{"formula": "Ni₄ZnO₅(100) surface", "sg": "C2/m, #12", "case": "12.8 Å film", "xc": "HSE06", "remark": "not the ground state; doubtful: it includes the strain energy of another functional's geometry", "surface energy [J m⁻²]": 3.38}
{"formula": "Mg₂CdZn₂Se₅(100) surface", "sg": "I4̄m2, #119", "case": "6.2 Å film", "xc": "r2SCAN", "surface energy [J m⁻²]": 0.48}
{"formula": "BeZn2STe2", "sg": "P63mc", "case": "(10-10) surface, 10.4 Å film", "xc": "r2SCAN", "surface energy [J m⁻²]": 0.24}
{"formula": "CaHfN2", "sg": "R-3m", "case": "(11-20) surface, 11.4 Å film", "xc": "HSE06", "remark": "doubtful: it includes the strain energy of another functional's geometry", "surface energy [J m⁻²]": 2.24}
{"formula": "Ti4VPd3", "sg": "P4/mmm", "case": "(110) surface, 8.1 Å film", "xc": "PBEsol", "surface energy [J m⁻²]": 2.10}
{"formula": "YZrN2", "sg": "R-3m", "case": "(11-20) surface, 13.2 Å film", "xc": "r2SCAN", "surface energy [J m⁻²]": 2.59}
{"formula": "ScTiTaO₆(100) surface", "sg": "P4₂nm, #102", "case": "9.4 Å film", "xc": "r2SCAN", "surface energy [J m⁻²]": 1.13}
{"formula": "Y₂FeIrGa₄(010) surface", "sg": "Amm2, #38", "case": "8.4 Å film", "xc": "HISS", "remark": "not the ground state; doubtful: it includes the strain energy of another functional's geometry", "surface energy [J m⁻²]": 1.48}